Computed values

At the r2SCAN on HSE06 geometries level, an O self-interstitial (O_i) in polar orthorhombic HfO2 (space group Pca2_1) (charge -1, spin 1/2, about C1 symmetry, nucleus: O with 3 Hf at 2.01 to 2.22 Å, 3.93 Å from the atom with the most spin) (remark: this charge is never the stable one; the electron may be partly the host's own) shows an eQV_zz/h at the ¹⁷O nucleus of 1.89 MHz and a spin-up minus spin-down electron count in the atom's Voronoi cell of 0.022 electrons.
According to binary-encounter-Bethe (BEB) theory on Hartree-Fock orbitals with an ωB97M-V threshold, gaseous [GaBr3]2 (name: gallium tribromide dimer) (remark: not checked against measurements) has a maximum total electron ionization cross section σ_max of 26.4 Å² and a position of the maximum in the electron ionisation cross-section of 66 eV.
According to ωB97M-V/SMD//B3LYP-D4, the fifth intermediate in the aqueous cleavage of the Si-N bond of SiF3-NHSiH3 (a cluster model of silicon nitride) by NH2OH (by its O) (3 further explicit waters, etchant at 1 mol/L, associative path; at this point: adduct) has a Wiberg bond index of the Si–N bond to the leaving group of 0.42, an IAO charge on the central Si atom of 1.92 e and an IAO-derived partial atomic charge on the N being displaced of -0.93 e.
At the r2SCAN (VASP) level, bismuth replacing silver at the intrinsic stacking fault on the (111) plane in Ag (space group Fm-3m) (remark: this method missed its lab check) shows a change in fault energy per 1% of sites, estimated for a dilute random solid solution of -2.6 mJ/m².
According to DFT (r2SCAN), Y on Hf's site in a stack of monoclinic HfO2(010) between Mo(110) electrodes with 5.6 more O per nm² (3.0 Å from the electrode's outer plane at interface 1, in the monoclinic HfO2, at a site bonded to 7 O, 9.4×10¹³ per cm²) (remark: one site in one model; includes another atom's leaving its site) has a Bader electron transfer from the defect to the electrode of -0.46, an Y–O bond length, the shortest bond of the Y atom of 2.16 angstrom and an yttrium Bader charge of 2.19 e.
According to ωB97M-V//ωB97X-D3(BJ), the gas-phase dissociation CuF(vtms)⁺ (rearranged) → Cu(vtms)⁺ (rearranged) + F (vtms: vinyltrimethylsilane) (remark: not checked against measurements; the double hybrid and the other functionals disagree) has a dissociation energy (T = 0 K) of 2.38 eV.
According to rev-vdW-DF2//r2SCAN+rVV10, the reaction Si2Cl6 → Si2Cl5* + Cl* on bare Cu(111) (0.88 nm² cell) (remark: r2SCAN+rVV10 missed its lab check on barriers; a lower, reacted state exists) has an energy barrier with respect to the adsorbed state of 0.74 eV.
According to LC-ωPBE-D3(BJ)/SMD//B3LYP-D4, the aqueous reaction in which F⁻ breaks the Ge-Ge bond of the Ge model cluster Ge(GeH3)2F-GeH3 (3 further explicit waters, etchant at 1 mol/L, associative path) (remark: this method missed its lab check; the change with temperature is unreliable; ωB97M-V's barriers for Ge and SiGe are far above those from measured etch rates) has a log10 k (Eyring, per bond, k in s⁻¹, 80 °C, 1 M etchant) of -10.7.
According to r2SCAN+rVV10, a surface Mg atom (bonded to 5 O, and to Cl of the adsorbate; 0.1 Å above the adsorbate-free surface's top heavy atom) beside intact adsorbed MoO2Cl2 on bare MgO(100) surface (coverage 0.71 per nm²) (remark: a bond of the surface opens) has a shortest Mg–O bond length of 2.02 angstrom, a longest Mg-O bond distance of 2.19 angstrom and a substrate–adsorbate bond distance d(Mg–Cl) of 2.56 angstrom.
At the HSE06 ΔSCF on r2SCAN geometries level, Si on Hf's site next to a vacancy of O in HfZrO4 (space group Pc) (polar orthorhombic phase, Hf and Zr in alternate (001) planes, charge 0, on the O site with 2 Hf at 2.04 to 2.13 Å and 1 Zr at 2.17 Å, atom: O with 1 Si at 1.69 Å and 2 Zr at 2.12 to 2.25 Å, 1.7 Å from the defect) (remark: such values missed their lab check) shows an oxygen 1s core-electron binding energy minus its value at the same site in the defect-free lattice of 0.81 eV and an O 1s core-level binding energy shift relative to the average over O sites in the perfect crystal of 0.57 eV.
At the hybrid DFT (HSE06) level, wurtzite-type ZnO with magnesium substituted on 4.17% of the cation sites (stress-free, one quasi-random Zn46Mg2O48 cell, single domain) (remark: the same calculation in r2SCAN+rVV10 missed its lab check) shows a piezoelectric strain coefficient d33 of 10.1 pm/V, a piezoelectric strain coefficient d31 of -4.9 pm/V, a piezoelectric strain coefficient d15 of -10.1 pm/V and a film piezoelectric modulus d33,f under substrate clamping, along c of 5.44 pm/V.
At the DD-PBE0 on HSE06 geometries level, a vacancy of Ge in zinc-blende SiGe (space group F-43m) (an ordered alloy, charge -2, spin 1, about D2d symmetry, nucleus: Si with 3 Ge at 2.43 to 2.50 Å, with the most spin, mean of 4 alike) (remark: a lower, rearranged state exists; the state is in doubt) shows a spin-up minus spin-down electron count in the atom's Voronoi cell of 0.210 electrons.
At the DFT (LDA) level, wurtzite AlN co-doped with Zn (12.5% of cation sites) and Ge (12.5% of cation sites) (stress-free, one quasi-random Al36Zn6Ge6N48 cell) (remark: the same calculation in r2SCAN+rVV10 missed its lab check) shows a kt² of 5.1 %.
According to optB88-vdW//r2SCAN+rVV10, the reaction Mo(MeCp)(CO)2(NO) → Mo(CO)2(NO)* + MeCp* (Mo(MeCp)(CO)2(NO) = dicarbonyl(methylcyclopentadienyl)(nitrosyl)molybdenum) on amorphous TiO2 surface with an OH density of 4.1 nm⁻² (1.46 nm² cell) (remark: r2SCAN+rVV10 missed its lab check on barriers; a lower path may exist; one patch of a glass that a learned potential made; the saddle may be that of another motion) has an energy barrier with respect to the adsorbed state of 1.84 eV and a transition-state energy referenced to the reactants at infinite separation of 0.72 eV.
According to HSE06 on r2SCAN geometries, an O atom (bonded to 3 In and 1 Zn; 3.40 Å from the defect) at interstitial H (charge -1; as a hydroxyl; nearest metals In at 2.5 Å, In at 2.5 Å, In at 2.7 Å, Zn at 2.8 Å and Zn at 2.8 Å) in amorphous phase of InGaZnO4 (3 K/ps quench) (remark: such values missed their lab check; a learned potential made the glass; it may ionize in a larger cell; metals trap two of the electrons, and in HSE06 such forms are almost never as stable as charge +1; includes a lasting rearrangement of the glass) has an oxygen-17 quadrupolar coupling C_Q of 2.23 MHz.
At the DFT-PBEsol level, carbon atoms inserted at random interstitial positions in NiAl (space group Pm-3m) (2.8 per 100 lattice sites, begun on the site that a DFT search chose) (remark: the interstitials may not be on their most stable site; many interstitials left their starting site) shows a d_min(C–C) of 2.71 angstrom, a closest C···Al contact of 1.87 angstrom, a closest C···Ni contact of 1.82 angstrom, a d_min(Al–Al) of 2.54 angstrom, a closest Al···Ni contact of 2.29 angstrom and a d_min(Ni–Ni) of 2.52 angstrom.
At the optB88-vdW//rev-vdW-DF2 level, Zn(C2H5)2F adsorbed on Mo(110) (remark: the same calculation in rev-vdW-DF2 missed its lab check; a bond is so stretched that an adsorbate may be little more than its pieces; some starts fell apart, so it may be short-lived) shows a ΔEf [Zn(s), CH4(g), HF(g), H2(g) reference] of 0.86 eV.
According to PBE0-D3(BJ)//ωB97X-D3(BJ), the gas-phase dissociative electron attachment e⁻ + PH2(NMe2) → PH2 + NMe2⁻ (remark: not checked against measurements) has a thermochemical threshold Eth(0 K) of 2.27 eV.
According to transition-state theory on optB88-vdW//r2SCAN+rVV10, tetrakis(dimethylamido)hafnium adsorbed on a full inhibitor layer of butylphosphonic acid (bound by BuPO3H2 → PC4H10O3* + ½ H2; 5.6 per nm²), less one molecule per cell, on bare TiN(100) surface (1.78 nm² cell, gas at 10 Pa) (remark: not checked against measurements; with estimated vibrations) has a log10 of the equilibrium site occupancy (fraction of sites) by the intact molecule at 250 °C, neglecting reactions of -8.3.
According to harmonic transition-state theory on rev-vdW-DF2, the reaction CO* → C* + O* on Si-terminated C49-TiSi2(021) (axes a < c < b) (remark: this method missed its lab check on barriers) has a log₁₀ of the forward rate constant kf (s⁻¹) at 200 °C of 3.6, a log₁₀ of the forward rate constant kf (s⁻¹) at 300 °C of 5.1, a log₁₀ of the forward rate constant kf (s⁻¹) at 400 °C of 6.1, a log10 of the reverse rate constant in s⁻¹ at 300 °C, per site at unit coverages of -8.9 and a log₁₀ of the surface reaction probability per collision from the gas phase at 300 °C of -1.3.
At the DFT (r2SCAN) level, wurtzite AlN co-doped with B (12.5% of cation sites) and Gd (12.5% of cation sites) (stress-free, one quasi-random Al36B6Gd6N48 cell) (remark: the same calculation in HSE06 missed its lab check; 4f levels left out) shows a theoretical energy band gap (counting any defect levels) of 3.03 eV.
According to ωB97X-D3(BJ), gas-phase ligand exchange between InCl3 and AlH(CH3)2 to form InHCl2 and Al(CH3)2Cl has an entropy of reaction at 298 K and 1 bar of 8.0 J/(mol K) and a change in zero-point energy on reaction of 1.2 kJ/mol.
At the HISS level, a Be-for-Al substitution neighboring an Al vacancy defect (Be_Al–Vac_Al) in wurtzite AlN (net spin 1 μB at charge +1 and 0 μB at charge 0, in a metastable form at charge 0) (remark: the same atoms are lower as another defect; such values missed their lab check) shows an emission linewidth at 0 K for electron capture by the +1 charge state of 0.61 eV and a FWHM at 0 K of the luminescence from hole capture by a centre of charge 0 of 0.57 eV.
According to scalar-relativistic r2SCAN, the vanadium–zinc neutral-atom pair in isolation (lowest electronic state found, classical scattering by the repulsive part of the potential, by centre-of-mass energy) (remark: not checked against measurements) has a σMT(E = 100 eV) of 3.44 Å², a σMT(E = 300 eV) of 2.05 Å², a σMT(E = 1000 eV) of 1.06 Å² and a σMT(E = 3000 eV) of 0.554 Å².